Computed values

| Crystal | Space group | Functional | Density of states within about 0.4 eV of the Fermi level [states/eV per atom] | Spin polarisation near the Fermi level [%] | Largest spin moment on one atom [μB] |
|---|---|---|---|---|---|
| Lu₂Ru₂O₇ | No. 227 | DFT (r2SCAN) | 0.226 | -96.34 | 1.361 |